The 119Sn Mössbauer spectrum of lithium tin arsenide Li5SnAs3 (C2/c, monoclinic) was studied in r2SCAN, where its Sn Mössbauer shift δ (w.r.t. CaSnO3 or SnO2) equals 1.88 mm/s, its Sn Mössbauer ΔEQ equals 1.25 mm/s, its zz component of the Sn electric-field-gradient tensor in its principal axis system equals -13.5 ×10²¹ V/m² and its electric field gradient asymmetry η at the tin nucleus equals 0.89.

The 119Sn Mössbauer spectrum of strontium lanthanum tin nitride SrLa2SnN4 (Cmcm, orthorhombic) was studied in r2SCAN, where its Sn Mössbauer shift δ (w.r.t. CaSnO3 or SnO2) equals 1.10 mm/s, its Sn Mössbauer ΔEQ equals 1.06 mm/s, its zz component of the Sn electric-field-gradient tensor in its principal axis system equals -12.5 ×10²¹ V/m² and its electric field gradient asymmetry η at the tin nucleus equals 0.34.

Within r2SCAN, the 119Sn Mössbauer spectrum of Y3Rh9Sn3Si2 (P-62m) is found to have a Sn Mössbauer shift δ (w.r.t. CaSnO3 or SnO2) of 1.43 mm/s, a Sn Mössbauer ΔEQ of -0.37 mm/s, a zz component of the Sn electric-field-gradient tensor in its principal axis system of 4.29 ×10²¹ V/m² and an electric field gradient asymmetry η at the tin nucleus of 0.44.

Within r2SCAN, the 119Sn Mössbauer spectrum of lanthanum zinc tin oxide La2ZnSnO6 (R-3, rhombohedral) is found to have a Sn Mössbauer shift δ (w.r.t. CaSnO3 or SnO2) of 0.16 mm/s, a Sn Mössbauer ΔEQ of -0.17 mm/s, a zz component of the Sn electric-field-gradient tensor in its principal axis system of 2.04 ×10²¹ V/m² and an electric field gradient asymmetry η at the tin nucleus of 0.00.

Within r2SCAN, the 119Sn Mössbauer spectrum of nickel tin telluride Ni2SnTe (P-6m2, hexagonal) is found to have a Sn Mössbauer shift δ (w.r.t. CaSnO3 or SnO2) of 1.94 mm/s, a Sn Mössbauer ΔEQ of -0.98 mm/s, a zz component of the Sn electric-field-gradient tensor in its principal axis system of 11.8 ×10²¹ V/m² and an electric field gradient asymmetry η at the tin nucleus of 0.00.

Within r2SCAN+rVV10, the 119Sn Mössbauer spectrum of cobalt tin selenide CoSnSe3 (P2_1/m, monoclinic) is found to have a Sn Mössbauer shift δ (w.r.t. CaSnO3 or SnO2) of 2.50 mm/s, a Sn Mössbauer ΔEQ of 0.39 mm/s, a zz component of the Sn electric-field-gradient tensor in its principal axis system of -4.73 ×10²¹ V/m² and an electric field gradient asymmetry η at the tin nucleus of 0.16.

Within r2SCAN, the 119Sn Mössbauer spectrum of BaInSn4 intermetallic (F-43m, cubic) is found to have a Sn Mössbauer shift δ (w.r.t. CaSnO3 or SnO2) of 2.56 mm/s, a Sn Mössbauer ΔEQ of -0.48 mm/s, a zz component of the Sn electric-field-gradient tensor in its principal axis system of 5.85 ×10²¹ V/m² and an electric field gradient asymmetry η at the tin nucleus of 0.00.

Within r2SCAN, the 119Sn Mössbauer spectrum of potassium chromium tin oxide KCrSnO4 (Pm, monoclinic) is found to have a Sn Mössbauer shift δ (w.r.t. CaSnO3 or SnO2) of 0.34 mm/s, a Sn Mössbauer ΔEQ of -0.78 mm/s, a zz component of the Sn electric-field-gradient tensor in its principal axis system of 9.23 ×10²¹ V/m² and an electric field gradient asymmetry η at the tin nucleus of 0.30.

The 119Sn Mössbauer spectrum of rubidium lithium tin sulfide RbLiSnS2 (C2/m, monoclinic) was studied in r2SCAN+rVV10, where its Sn Mössbauer shift δ (w.r.t. CaSnO3 or SnO2) equals 2.76 mm/s, its Sn Mössbauer ΔEQ equals 1.53 mm/s, its zz component of the Sn electric-field-gradient tensor in its principal axis system equals -18.2 ×10²¹ V/m² and its electric field gradient asymmetry η at the tin nucleus equals 0.26.

Within r2SCAN, the 119Sn Mössbauer spectrum of Al2SnO4F2 (Pnma, orthorhombic) is found to have a Sn Mössbauer shift δ (w.r.t. CaSnO3 or SnO2) of 0.39 mm/s, a Sn Mössbauer ΔEQ of 0.52 mm/s, a zz component of the Sn electric-field-gradient tensor in its principal axis system of -6.21 ×10²¹ V/m² and an electric field gradient asymmetry η at the tin nucleus of 0.17.

Within r2SCAN, the 119Sn Mössbauer spectrum of Zn3Ga6Sn intermetallic (Cmc2_1, orthorhombic) is found to have a Sn Mössbauer shift δ (w.r.t. CaSnO3 or SnO2) of 2.53 mm/s, a Sn Mössbauer ΔEQ of 0.98 mm/s, a zz component of the Sn electric-field-gradient tensor in its principal axis system of -10.8 ×10²¹ V/m² and an electric field gradient asymmetry η at the tin nucleus of 0.75.

Within r2SCAN, the 119Sn Mössbauer spectrum of SrRhSn intermetallic (C2/m, monoclinic) is found to have a Sn Mössbauer shift δ (w.r.t. CaSnO3 or SnO2) of 1.90 mm/s, a Sn Mössbauer ΔEQ of -1.79 mm/s, a zz component of the Sn electric-field-gradient tensor in its principal axis system of 19.8 ×10²¹ V/m² and an electric field gradient asymmetry η at the tin nucleus of 0.76.

Within r2SCAN, the 119Sn Mössbauer spectrum of PtSn2 intermetallic (Pnnm, orthorhombic) is found to have a Sn Mössbauer shift δ (w.r.t. CaSnO3 or SnO2) of 2.19 mm/s, a Sn Mössbauer ΔEQ of 1.14 mm/s, a zz component of the Sn electric-field-gradient tensor in its principal axis system of -13.7 ×10²¹ V/m² and an electric field gradient asymmetry η at the tin nucleus of 0.12.

Within r2SCAN, the 119Sn Mössbauer spectrum of Mg2Au6Sn intermetallic (C2/m, monoclinic) is found to have a Sn Mössbauer shift δ (w.r.t. CaSnO3 or SnO2) of 2.17 mm/s, a Sn Mössbauer ΔEQ of -0.65 mm/s, a zz component of the Sn electric-field-gradient tensor in its principal axis system of 7.50 ×10²¹ V/m² and an electric field gradient asymmetry η at the tin nucleus of 0.53.

The 119Sn Mössbauer spectrum of silver manganese tin sulfide Ag2MnSnS4 (Pmn2_1, orthorhombic) was studied in r2SCAN, where its Sn Mössbauer shift δ (w.r.t. CaSnO3 or SnO2) equals 1.43 mm/s, its Sn Mössbauer ΔEQ equals -0.14 mm/s, its zz component of the Sn electric-field-gradient tensor in its principal axis system equals 1.70 ×10²¹ V/m² and its electric field gradient asymmetry η at the tin nucleus equals 0.38.

The 119Sn Mössbauer spectrum of copper cobalt tin sulfide Cu2CoSn3S8 (R-3m, rhombohedral) was studied in r2SCAN, where its Sn Mössbauer shift δ (w.r.t. CaSnO3 or SnO2) equals 1.40 mm/s, its Sn Mössbauer ΔEQ equals 0.36 mm/s, its zz component of the Sn electric-field-gradient tensor in its principal axis system equals 3.78 ×10²¹ V/m² and its electric field gradient asymmetry η at the tin nucleus equals 1.